Computed values

Q: What does rev-vdW-DF2 with spin-orbit coupling give for a 3-layer WS2 slab with the stacking sequence AbA BcB CaC (site order bottom to top, uppercase = anion, symmetric double-gate doping, Tel = 300 K, fixed ions) (remark: not checked against measurements; rough if the carriers fill a light pocket)?
A: The Fermi level minus the valence band maximum with 3×10¹³ holes per cm² is -91 meV, the Fermi level minus the valence band maximum with 1×10¹³ holes per cm² is -20 meV, the Fermi level minus the valence band maximum with 0.3×10¹³ holes per cm² is 23 meV, the Fermi level minus the conduction band minimum with 0.3×10¹³ electrons per cm² is -51 meV, the Fermi level minus the conduction band minimum with 1×10¹³ electrons per cm² is -15 meV and the Fermi level minus the conduction band minimum with 3×10¹³ electrons per cm² is 28 meV.